First-principles data

HSE06 predicts that a vacancy adjacent to a substitutional C dopant in Ge (lowest-energy configuration for each charge state) (remark: the spin is unsure) has a transition level above valence band (-1/-2) of 0.46 eV, a pressure coefficient of the transition level's height above the valence band (-1/-2) of -4 meV/GPa and a pressure coefficient of the transition level's depth below the conduction band (-1/-2) of 54 meV/GPa.

HISS predicts that substitutional N on the O site in hexagonal La₂O₃ in P3̄m1 (N↑ − N↓ equivalent to 0 μB at q = +7 and 1 μB at q = +6, higher-lying local minimum at q = +7) (remark: it has rearranged away from the named sites; one charge is never the lowest (negative U); an unsure charge correction; the host itself traps this carrier about as well; this method missed its lab check) has a transition level above valence band (+7/+6) of 0.39 eV and a transition level below conduction band (+7/+6) of 5.50 eV.

HSE06 + a hydrogenic model with r2SCAN's band mass gives substitutional La on the Zn site in ordered Mg₀.₂₅Zn₀.₇₅Se in P4̄3m (ordered alloy) (remark: less sure for a partly filled d or f shell; the host's gap may be too narrow; this method missed its lab check) a transition level above valence band (+1/0) of 2.61 eV and a transition level below conduction band (+1/0) of 0.03 eV.

DD-RSH-CAM gives Mn in an interstitial position in corundum-type Ga₂O₃ (remark: a lower state may be missing; less sure for a partly filled d or f shell; the host's gap may be too wide; this method missed its lab check) a transition level above valence band (+4/+3) of 1.88 eV, a transition level below conduction band (+4/+3) of 4.01 eV, a transition level above valence band (+3/+2) of 3.10 eV, a transition level below conduction band (+3/+2) of 2.79 eV, a transition level above valence band (+2/+1) of 5.54 eV and a transition level below conduction band (+2/+1) of 0.35 eV.

r2SCAN gives a missing Ga atom adjacent to substitutional Be on the Ga site in GaN (lowest-energy configuration for each charge state) (remark: the pair may not be bound; not checked against measurements) a transition level above valence band (-2/-3) of 1.73 eV, a pressure coefficient of the transition level's height above the valence band (-2/-3) of 7 meV/GPa and a pressure coefficient of the transition level's depth below the conduction band (-2/-3) of 28 meV/GPa.

HSE06 predicts that a missing Mg atom in MgO (overall spin moment 3 μB when the defect charge is +1, 2 μB when it is 0) has a transition level above valence band (+1/0) of 0.33 eV and a transition level below conduction band (+1/0) of 6.21 eV.

HSE06 gives a missing Y atom in bixbyite Y₂O₃ (Y site, CN = 6 (O), d_avg = 2.28 Å, M = 1 μB (q = 0), 0 μB (q = -1)) (remark: one charge is never the lowest (negative U)) a transition level above valence band (0/-1) of 2.05 eV and a transition level below conduction band (0/-1) of 3.60 eV.

DD-RSH-CAM gives substitutional Gd on the Ge site in α-quartz GeO₂ in P3₁21 (remark: the host's gap may be too wide; this method missed its lab check; 4f levels left out) a transition level above valence band (+2/0) of 3.50 eV, a transition level below conduction band (+2/0) of 4.87 eV, a transition level above valence band (0/-1) of 3.76 eV and a transition level below conduction band (0/-1) of 4.62 eV.